Calculated properties

Crystal	Symmetry	System	Method	Remark	Result
HfN	Fm-3m	Ir_i migration	RPBE on r2SCAN geometries	not checked against measurements	migration barrier (in all three dimensions) 1.54 eV; solution energy at the highest saddle (against bulk Ir) 9.95 eV; energy of the true interstitial above the lowest form, where it takes a host atom's site 1.15 eV; migration barrier as a true interstitial, never resting on a host atom's site 0.40 eV
gaseous CHClI	-	name: chloroiodomethyl radical	binary-encounter-Bethe (BEB) theory on G0W0 levels//ωB97X-D3(BJ)	not checked against measurements	electron-impact ionization rate coefficient (Maxwellian electrons, kT = 2 eV) 4.9e-16 m³/s; electron-impact ionization rate coefficient (Maxwellian electrons, kT = 3 eV) 3.5e-15 m³/s; electron-impact ionization rate coefficient (Maxwellian electrons, kT = 5 eV) 2e-14 m³/s; electron-impact ionization rate coefficient (Maxwellian electrons, kT = 10 eV) 9.2e-14 m³/s
amorphous In-Ga-Zn oxide (In:Ga:Zn = 3:1:1)	-	O atom (bonded to 2 In and 1 Ga; 3.36 Å from the defect) at an O vacancy with one H 2.2 Å away (charge -1; as H on metal; the missing O was bonded to 4 In; the metals nearest to the vacant site are In at 1.8 Å, In at 2.0 Å, In at 2.4 Å, In at 2.6 Å and In at 3.7 Å)	r²SCAN	not checked against measurements; a learned potential made the glass; it may ionize in a larger cell; metals trap two of the electrons, and in HSE06 such forms are almost never as stable as charge +1; without the cell's charged background, about 0.2 eV higher per unit of positive charge; with the core hole its sign may differ	initial-state O 1s binding-energy shift (relative to its element's mean in the defect-free film) 0.10 eV; initial-state O 1s binding-energy shift (relative to the same atom without the defect) -0.04 eV
O2 adsorbed on Ge(110), with one H on each top Ge atom	-	coverage 0.74 per nm², intact	rev-vdW-DF2//r2SCAN+rVV10	not checked against measurements; at best metastable, as a reacted form is lower in r2SCAN+rVV10	adsorption energy (negative if bound) -0.09 eV
all-amorphous HfO2-on-InGaZn4O7 stack	-	O vacancy with added N (charge +1; 0.2 Å into the amorphous HfO2 from the interface; nearest its centre are N at 0.0 Å, O at 1.5 Å and Ga at 1.9 Å) in a stack	PBEsol on HSE06 geometries	atoms' shifts narrowly missed their lab check; one small model of the interface	initial-state O 1s binding-energy shift caused by the defect (one atom 1.5 Å from the defect's centre) 2.40 eV; initial-state Ga 2p binding-energy shift caused by the defect (one atom 1.9 Å from the defect's centre) 0.16 eV; initial-state Zn 2p binding-energy shift caused by the defect (one atom 2.1 Å from the defect's centre) 0.33 eV; initial-state Hf 4f binding-energy shift caused by the defect (one atom 2.3 Å from the defect's centre) 0.18 eV; initial-state O 1s binding-energy shift caused by the defect (one atom 2.8 Å from the defect's centre) 0.28 eV; initial-state Hf 4f binding-energy shift caused by the defect (one atom 2.9 Å from the defect's centre) 0.50 eV
Ru(0001) (clean surface)	-	intact adsorbed Ti(OiPr)4, 0.63 nm⁻² coverage	r2SCAN on r2SCAN+rVV10 geometries	-	work function with the adsorbate 3.40 eV
InAlP2	P-4m2	Sr on Al's site	r²SCAN	-	Bader charge of the Sr atom (defect charge 0) 1.42 e; Bader charge of the Sr atom (defect charge -1) 1.42 e
CH3COOH + SiF(OSiH3)3 = SiF(OSiH3)2(OC(O)(CH3)) + SiH3(OH) (aqueous, forward reaction)	-	un-ionized molecules at 1 M in pure water, without explicit solvation	DLPNO-CCSD(T)/CBS//B3LYP-D4 plus ωB97M-V/SMD solvation	checked against only a few measurements	Gibbs energy of reaction at 25 °C 31.2 kJ/mol
amorphous In-Ga-Zn oxide (In:Ga:Zn = 2:3:1)	-	O atom (bonded to 1 In and 2 Ga at 1.81 to 2.11 Å), defect-free, quenched sample 6	r2SCAN with semicore states	such values missed their lab check; a learned potential made the glass	quadrupole coupling C_Q of ¹⁷O 4.30 MHz
amorphous ternary oxide containing indium and zinc in a mole ratio of 1 to 2	-	Zn atom (bonded to 3 O and 1 H; to 4 O without the defect; 1.77 Å from the defect) at an O vacancy with one H 2.9 Å away (charge -1; as H on metal; the missing O was bonded to 4 Zn; the metals nearest to the vacant site are Zn at 1.5 Å, Zn at 1.6 Å, Zn at 1.8 Å, Zn at 2.3 Å and Zn at 3.2 Å)	HSE06 on r2SCAN geometries	such values missed their lab check; a learned potential made the glass; it may ionize in a larger cell; metals trap two of the electrons, and in HSE06 such forms are almost never as stable as charge +1	quadrupole coupling C_Q of ⁶⁷Zn 12.2 MHz
AlH(CH3)2* → AlH(CH3)* + CH3* over RhAl(110) terminated by Al and Rh, F precoverage 11.9 nm⁻²	-	supercell area of 1.01 nm²	r2SCAN+rVV10//rev-vdW-DF2	the same calculation in rev-vdW-DF2 missed its lab check on clean surfaces' barriers; the layer has a lower arrangement that the search missed; the surface itself rearranges; may include a further rebuilding of the surface; it binds differently on the clean surface; the clean surface's value is doubtful	energy of the transition state less that on the clean surface, both relative to the gas -0.80 eV
clean Cu2O(111) surface	-	etch step CH2F2(g) → CH2F (on 1 Cu) + F (on 1 Cu), with the surface's Cu-Cu and Cu-Cu formed (CH2F2 breaking its C-F bond), cell area 1.24 nm²	HSE06-D3(BJ)//r2SCAN+rVV10	not checked against measurements; the surface is metastable, as it has a lower form	adsorption energy before reaction (negative if bound) -0.37 eV; reaction energy (from the separated reactants to the product) 0.72 eV
otherwise H-covered 4H-SiC(0001)	-	reaction H(g) + CH3* → CH2* + H2(g) (abstraction by a radical) at a surface Si atom, H on an adjacent Si, 0.98 nm² surface cell	transition-state theory on r2SCAN+rVV10	this method missed its lab check on barriers	log10 of the rate of crossing the barrier in s⁻¹ (from the gas at 1 Torr, per free site, 1100 °C) 4.5; log10 of the rate of crossing the barrier in s⁻¹ (from the gas at 1 Torr, per free site, 1350 °C) 4.6; log10 of the rate of crossing the barrier in s⁻¹ (from the gas at 1 Torr, per free site, 1600 °C) 4.7
A-type La2O3	-	complex formed by an yttrium-on-lanthanum substitution and an yttrium-on-lanthanum substitution, charge -1, spin 1/2, about C1 symmetry, nucleus: Y with 7 O at 2.23 to 2.78 Å, part of the defect, 7.2 Å from the atom with the most spin	PBEsol on HSE06 geometries	the defect's images may have set the spin's place	net spin on the atom (in its Voronoi cell) 0.002 electrons
bare TiO2(110) in the rutile structure	-	ordered monolayer of the sulfonic acid C18H38O3S (R-SO3H → RSO3* + H*, R = octadecyl, H* on a surface anion), areal density 5.23 nm⁻², 2-molecule supercell	BEEF-vdW on rev-vdW-DF2 geometries	not checked against measurements; sensitive to the slab's thickness; not every molecule is bonded to the surface; protons moved, so the layer isn't quite the equation's product	reaction energy per molecule (from the uncoated surface and the gas, negative if favourable) -2.17 eV
amorphous In-Ga-Zn oxide (In:Ga:Zn = 2:1:3)	-	O atom (bonded to 2 In and 2 Zn at 2.00 to 2.14 Å), defect-free, quenched sample 7	LAK on r2SCAN geometries	such values missed their lab check; a learned potential made the glass; the sign means little, as η is near 1	quadrupole coupling C_Q of ¹⁷O -2.79 MHz
layer of atomically adsorbed F on the Si-terminated TaSi2(10-12) face	-	9.8 F atoms per nm²	RPBE on rescaled rev-vdW-DF2 geometries	the same calculation in rev-vdW-DF2 missed its lab check on pure metals; the layer reconstructs the surface, and other reconstructions may be lower; metastable, as a structure with a displaced host atom lies lower	mean adsorption energy per F atom (F taken from gaseous HF minus ½ H2, negative if exothermic) -0.90 eV
Ta(CH3O)4(NH2)* → Ta(CH3O)3(NH2)* + CH3O* on TaN(10-11) (ε phase, N-term.)	-	-	optB88-vdW//rev-vdW-DF2	the same calculation in rev-vdW-DF2 missed its lab check; a bond is so stretched that an adsorbate may be little more than its pieces	activation barrier from the adsorbed reactant 0.04 eV
N vacancy near the heterointerface of Al0.5Ga0.5N grown pseudomorphically on GaN(0001)	-	depth 6.1 Å in GaN, interface 2 = N-polar (000-1) GaN meeting Al0.5Ga0.5N, 4 Ga nearest neighbours	HSE06	one site in one model; this method missed its lab check	vertical level above valence band of GaN (charge 0 to -1) 3.84 eV; relaxation energy after the vertical transition (charge 0 to -1) 0.68 eV; vertical level above valence band of GaN (charge -1 to 0) 2.40 eV; relaxation energy after the vertical transition (charge -1 to 0) 0.76 eV; mass-weighted displacement ΔQ between the charge states (0/-1) 3.0 amu^½ Å
clean NiAl(110) surface	-	ordered monolayer of the phosphonic acid C12H24F3O3P (R-PO(OH)2 → RPO3H* + ½ H2, R = 12,12,12-trifluorododecyl), areal density 3.46 nm⁻², 2-molecule supercell	r2SCAN+rVV10 on rev-vdW-DF2 geometries	not checked against measurements	reaction energy per molecule (from the uncoated surface and the gas, negative if favourable) -3.27 eV; work function of the uncoated surface 4.87 eV
eclipsed parallel GaSe bilayer (AbbA AbbA stacking)	-	vertical pressure Pz = 1 GPa, site labels in bottom-up order, uppercase anions	optB86b-vdW	not checked against measurements; sensitive to the choice of valence shells	energy (enthalpy) relative to AbbA BccB stacking 119.42 meV per unit cell; interlayer spacing between the facing atomic planes 3.663 Å
monoclinic Ga2O3	-	complex formed by a carbon-on-oxygen substitution and hydrogen in an interstitial position, O site surrounded by 3 Ga atoms averaging 1.91 Å away, m_tot(q = +2) = 1 μB, m_tot(q = +1) = 0 μB, q = +1 not in its ground-state configuration	DD-r2SCAN	it has rearranged away from the named sites; one charge is never the lowest (negative U); the host also self-traps holes; such values missed their lab check	vertical emission energy if radiative (hole capture at charge +1) 1.12 eV; vertical photoionization energy (hole release from charge +2) 4.89 eV
amorphous In-Ga oxide (In:Ga = 1:2)	-	Ga atom (bonded to 4 O; 3.15 Å from the defect) at an O vacancy holding two H (charge +2; as one H on metal and a hydroxyl; the missing O was bonded to 3 Ga; nearest metals Ga at 1.8 Å, Ga at 2.3 Å, Ga at 2.7 Å, Ga at 3.0 Å and Ga at 3.0 Å)	LAK on r2SCAN geometries	such values missed their lab check; a learned potential made the glass	quadrupole coupling C_Q of ⁷¹Ga -20.9 MHz
HCN* → CH* + N* on Si-terminated NbSi2(10-12) with 3.9 Si/nm² preadsorbed	-	supercell area of 1.53 nm²	r2SCAN+rVV10//rev-vdW-DF2	not checked against measurements; the surface itself rearranges; an adsorbed state may be short-lived; the search may have missed a lower arrangement of the layer	reaction energy (each species adsorbed separately) -0.86 eV
clean In0.5Ga0.5As(110)	-	etch step (*As)(*Cl)GaCl2 → the surface without it + GaCl3(g) (GaCl3 leaving; once the site has reacted with 3 Cl2), 1.46 nm² supercell	ωB97M-V//r2SCAN+rVV10	not checked against measurements; no saddle was found; the alloy is an ordered stand-in	activation barrier 1.17 eV
the gas-phase ligand exchange HfHI3 + AlH3 → HfH2I2 + AlH2I	-	-	ωB97X-D3(BJ)	-	reaction entropy at 298 K and 1 bar 26.7 J/(mol K); zero-point contribution to the reaction enthalpy 1.7 kJ/mol
single free layer of graphene	-	recoil ejection of C from the surface, θ = 0° kick along the outward normal to the uppermost atom (C, 3 C-C bonds), 3.91 nm² cell, 0 K	r²SCAN	-	mean length of its C-C bonds to the surface (before the kick) 1.42 Å; Bader charge of the kicked C (before the kick) -0.01 e; mean Bader charge of the C bonded to it (before the kick) 0.00 e
diffusion of the interstitial H along the coincidence interface of Si-terminated CoSi2(111) with β-Si3N4(0001)	-	matched at 4:1 surface cells, rotated by 0°, Si3N4 strained by -1.2% and -1.2%	PBEsol	the same calculation in r2SCAN missed its lab check; an idealized interface; depends on the coverage, as the cell is narrow	segregation energy from the same defect in bulk CoSi2 (negative if bound) -1.41 eV
S-adsorbed ZrN(100) (θ = 7.2 S/nm², initially adsorbate-free surface)	-	removal of one surface atom as Zr(g), 0.84 nm² supercell	rev-vdW-DF2//r2SCAN+rVV10	not checked against measurements; a rebuilt layer, which a real surface needn't reach; an upper bound; the slab may be too thin	removal energy (at the easiest site found, with any ligands taken from the surface) 10.85 eV
amorphous ternary oxide containing gallium and zinc in a mole ratio of 1 to 2	-	O atom (neighbours Zn at 1.88 Å (which has 4 O), Zn at 1.98 Å (2 O), Zn at 2.01 Å (4 O), Zn at 2.12 Å (4 O); 3.12 Å from the defect) at an O vacancy with one H 2.6 Å away (charge -1; as H on metal; the missing O was bonded to 4 Zn; the metals nearest to the vacant site are Zn at 1.5 Å, Zn at 1.6 Å, Zn at 1.8 Å, Zn at 2.1 Å and Zn at 3.5 Å)	LAK ΔSCF on r2SCAN geometries	not checked against measurements; a learned potential made the glass; metals trap two of the electrons, and in HSE06 such forms are almost never as stable as charge +1; without the cell's charged background, about 0.2 eV higher per unit of positive charge	core-level O 1s binding-energy shift (relative to its element's mean in the defect-free film) 0.11 eV
zinc-blende InP	-	niobium-on-indium substitution, charge +2, atom: In with 4 P at 2.54 to 2.66 Å, 4.2 Å from the defect	r2SCAN ΔSCF	such values missed their lab check, which had only other elements; one k-point can split like atoms by about 0.3 eV	core-level In 3d binding-energy shift (relative to the perfect crystal) 0.53 eV; initial-state part of the In 3d shift (relative to the perfect crystal) 0.56 eV; final-state (screening) part of the In 3d shift (relative to the perfect crystal) -0.03 eV
NiSi	Pnma	rhodium-on-silicon substitution, chemical-potential range limited by precipitation of the pure elements or by vacancies forming spontaneously, without other compounds as competing phases	r²SCAN	not checked against measurements; may not be converged with the cell's size	solution energy (Ni-rich, Rh from bulk Rh) 0.68 eV; solution energy (Si-rich, Rh from bulk Rh) 1.63 eV